Ruddlesden–Popper Ba3O7Sn2 | derived from a search for surface states (r2SCAN) | surface-to-bulk band gap ratio (semilocal DFT): 96 %
Ag2AlInS3Se (P1, triclinic) | derived from a search for surface states (r2SCAN) (remark: may differ on a face or cut of like energy) | surface-to-bulk band gap ratio (semilocal DFT): 100 %
Ba3O4Zn (Pnma, orthorhombic) | derived from a search for surface states (r2SCAN) (remark: may differ on a face or cut of like energy) | surface-to-bulk band gap ratio (semilocal DFT): 58 %
BaCu2S2 (Pnma, orthorhombic) | derived from a search for surface states (r2SCAN+rVV10) (remark: may differ on a face or cut of like energy) | surface-to-bulk band gap ratio (semilocal DFT): 100 %
AlCuSe4Si (I-4, tetragonal) | derived from a search for surface states (r2SCAN) | surface-to-bulk band gap ratio (semilocal DFT): 100 %
Al4GaSb5 (Imm2, orthorhombic) | derived from a search for surface states (r2SCAN+rVV10) (remark: may differ on a face or cut of like energy) | surface-to-bulk band gap ratio (semilocal DFT): 62 %
GeSiTe3 (P21/c) | derived from a search for surface states (r2SCAN+rVV10) (remark: may differ on a face or cut of like energy) | surface-to-bulk band gap ratio (semilocal DFT): 100 %
MgO4Zn3 (Cm, monoclinic) | derived from a search for surface states (r2SCAN) (remark: may differ on a face or cut of like energy) | surface-to-bulk band gap ratio (semilocal DFT): 88 %